First-principles data

According to HSEsol, a neutral vacant chlorine site (Va_Cl) (4-fold site) in AgCs2Cl7 in C2/m, no. 12 (cell size N_atoms = 30) (remark: doubtful: the run may have ended in a false, metastable or unconverged electronic or spin state) has a computed largest eigenvalue gap in the neighborhood of the Fermi level of 1.216 eV, a computed highest occupied to lowest unoccupied eigenvalue gap of 0.000 eV and a largest on-site spin moment of 0.185 μB. At the BLYP level, neutral antisite aluminum on the scandium sublattice (Al_Sc) in AlGaSc2N4 in C2/m, no. 12 (cell size N_atoms = 32) shows a computed largest eigenvalue gap in the neighborhood of the Fermi level of 1.484 eV and a computed highest occupied to lowest unoccupied eigenvalue gap of 1.484 eV. According to HSEsol, a neutral F interstitial in RbAuF6 in R-3 (24-atom cell) has a computed largest eigenvalue gap in the neighborhood of the Fermi level of 3.755 eV, a computed highest occupied to lowest unoccupied eigenvalue gap of 3.755 eV, a net spin magnetisation per cell of 1 μB and a largest on-site spin moment of 0.760 μB. At the GW (G0W0@r2SCAN) level, a neutral O vacancy (site 1 of 6) in TaNbO5 in C2 (28-atom cell) shows a computed largest eigenvalue gap in the neighborhood of the Fermi level of 2.419 eV and a computed highest occupied to lowest unoccupied eigenvalue gap of 1.380 eV. At the TM level, W2NbVO10 in P4mm, no. 99 shows a computed largest eigenvalue gap in the neighborhood of the Fermi level of 1.935 eV and a computed highest occupied to lowest unoccupied eigenvalue gap of 0.000 eV. According to LMBJ, RhScTe in F-43m, no. 216 has a computed largest eigenvalue gap in the neighborhood of the Fermi level of 0.864 eV and a computed highest occupied to lowest unoccupied eigenvalue gap of 0.864 eV. At the HSE06 level, Sb substituting for Ni in NiTiO3 in R3c (1 in 8) (remark: not the ground state) shows a computed largest eigenvalue gap in the neighborhood of the Fermi level of 2.163 eV, a computed highest occupied to lowest unoccupied eigenvalue gap of 0.000 eV, a net spin magnetisation per cell of 13 μB and a largest on-site spin moment of 1.733 μB. At the HSE06 level, neutral interstitial lithium (Li_i) in SnMg4SiO8 in P3m1, no. 156 (cell size N_atoms = 42) shows a computed largest eigenvalue gap in the neighborhood of the Fermi level of 4.471 eV and a computed highest occupied to lowest unoccupied eigenvalue gap of 0.000 eV. At the HSE06 level, a neutral vacant oxygen site (Va_O) (next to 2 Al and 1 Sn) in SnAl2O5 in Cmcm, no. 63 (cell size N_atoms = 48) shows a computed largest eigenvalue gap in the neighborhood of the Fermi level of 4.024 eV and a computed highest occupied to lowest unoccupied eigenvalue gap of 4.024 eV. According to PBEsol+D3(BJ), Al3As2Sb in P6_3mc, no. 186 has a computed largest eigenvalue gap in the neighborhood of the Fermi level of 0.675 eV and a computed highest occupied to lowest unoccupied eigenvalue gap of 0.675 eV. According to HSE06, aluminum substituting for gallium (Al_Ga) (site 4 of 4) in Ga2PAs in Pmc2_1, no. 26 (doped with 12.5% aluminum) has a computed largest eigenvalue gap in the neighborhood of the Fermi level of 1.963 eV and a computed highest occupied to lowest unoccupied eigenvalue gap of 1.963 eV. Experimentally, undoped GaP0.5As0.5 (alloy, F-43m) has a band gap of 2.05 eV. According to HISS, a neutral vacant cesium site (Va_Cs) in RhCs2F4Cl2 in I4/mmm, no. 139 (cell size N_atoms = 36) (remark: doubtful) has a computed largest eigenvalue gap in the neighborhood of the Fermi level of 2.720 eV.